- Cu4Mn3FeIn8O20 (space group Pmm2): r2SCAN shear modulus 47 GPa, Young's modulus 128 GPa
- Ni3AlSn (space group P-3m1, No. 164): r2SCAN formation energy -0.37 eV/atom
- Cu2NiWO5 (space group P-1, No. 2): r2SCAN+U volume 11.8 Å³/atom
- AgInSe2 (space group Pna21): r2SCAN+rVV10 formation energy -0.50 eV/atom [experimental value: AgInSe2 (I-42d): formation enthalpy = -241.8 kJ/mol, or -0.6265 eV/atom]
- Rb2NaMoO3F3 (space group R3m, No. 160), no spin: HSE06 calculated least direct gap 5.52 eV, density 4.11 g/cm³
- LaAuRuO4 (space group Pmc21, No. 26): r2SCAN+U density 8.11 g/cm³, energy above competing phases 80 meV/atom
- Sr3SnOS4 (space group Pca21, No. 29): r2SCAN magnetic moment 0.00 μB/atom
- ReRu (space group P-6m2, No. 187): r2SCAN volume 14.1 Å³/atom